Calculations on a (0001)-oriented surface of mazorite (Ba3(PO4)2) with G₀W₀@r2SCAN, with the vacuum from r2SCAN yield an IP (G0W0, most stable surface) of 6.17 eV and an electron affinity χ of the lowest-energy surface from G_0W_0 of -2.11 eV.

With band alignment in G0W0 (on r2SCAN's bands), we obtain for the K2HoF5(101) surface (Pnma, No. 62) (remark: 4f levels left out) an IP (G0W0, most stable surface) of 10.29 eV and an electron affinity χ of the lowest-energy surface from G_0W_0 of -1.33 eV.

With band alignment in G0W0 (on r2SCAN's bands), we obtain for the TlLaHfO4(001) surface (P4/nmm, No. 129) an IP (G0W0, most stable surface) of 5.11 eV and an EA (G0W0) of 1.63 eV.

Calculations on the YAsTe(101) surface (Pnma, No. 62) with band alignment in G0W0 (on r2SCAN's bands) yield an IP (G0W0, most stable surface) of 4.71 eV and an EA (G0W0) of 4.13 eV.

With band alignment in G0W0 (on r2SCAN's bands), we obtain for the tetragonal SrMoO4(001) surface an IP (G0W0, most stable surface) of 8.65 eV and an EA (G0W0) of 2.47 eV.

Calculations on the CsK2Ho(PO4)2(0001) surface (P-3m1, No. 164) with band alignment in G0W0 (on r2SCAN's bands) (remark: 4f levels left out) yield an IP (G0W0, most stable surface) of 7.58 eV and an electron affinity χ of the lowest-energy surface from G_0W_0 of -0.85 eV.

With band alignment in G0W0 (on r2SCAN's bands), we obtain for the Rb2SnSi3O9(10-10) surface (P63/m, No. 176) an IP (G0W0, most stable surface) of 8.61 eV and an electron affinity χ of the lowest-energy surface from G_0W_0 of 1.09 eV.

Calculations on the (100) surface of rock-salt KCl (Fm-3m) with band alignment in G0W0 (on r2SCAN's bands) yield an IP (G0W0, most stable surface) of 8.85 eV and an EA (G0W0) of 0.25 eV. In the lab, KCl (Fm-3m) shows an ionisation energy of 8.72 eV (photoelectric threshold) and an electron affinity of 0.4 eV.

With band alignment in G0W0 (on r2SCAN's bands), we obtain for the Ge3Sb4O12(110) surface (I-43d, No. 220) an IP (G0W0, most stable surface) of 7.91 eV and an electron affinity χ of the lowest-energy surface from G_0W_0 of 2.30 eV.

With band alignment in G0W0 (on r2SCAN's bands), we obtain for the Mg4HgS5(11-20) surface (R3m, No. 160) an IP (G0W0, most stable surface) of 6.73 eV and an EA (G0W0) of 4.00 eV.

With band alignment in G0W0 (on r2SCAN's bands), we obtain for the Sr3(BO3)2(0001) surface (R-3c, No. 167) an IP (G0W0, most stable surface) of 6.87 eV and an EA (G0W0) of -0.64 eV.

Calculations on the Zn2SeS(100) surface (P-4m2, No. 115) with band alignment in G0W0 (on r2SCAN's bands) yield an IP (G0W0, most stable surface) of 6.99 eV and an EA (G0W0) of 3.86 eV.

Calculations on a (11-1)-oriented surface of LuYO2(O2) (Cm, No. 8) with band alignment in G0W0 (on r2SCAN's bands) yield an IP (G0W0, most stable surface) of 7.18 eV and an electron affinity χ of the lowest-energy surface from G_0W_0 of 0.80 eV.

Calculations on a (111)-oriented surface of Ba3ZnB5O10(PO4) (Pmn21, No. 31) with band alignment in G0W0 (on r2SCAN's bands) (remark: from the mean of two faces 1.4 eV apart; a learned potential puts a cut that couldn't be used 0.24 J/m² lower) yield an IP (G0W0, most stable surface) of 8.56 eV and an electron affinity χ of the lowest-energy surface from G_0W_0 of 0.50 eV.

Calculations on the (110) surface of BaSr3Ti4O12 (Im-3m) with band alignment in G0W0 (on r2SCAN's bands) (remark: about 0.4 eV less on a face of like energy; a learned potential puts a cut that couldn't be used 0.15 J/m² lower) yield an IP (G0W0, most stable surface) of 7.19 eV and an EA (G0W0) of 3.57 eV.

With band alignment in G0W0 (on r2SCAN's bands), we obtain for the Bi6SeO12(11-20) surface (R-3, No. 148) an IP (G0W0, most stable surface) of 5.68 eV and an EA (G0W0) of 2.46 eV.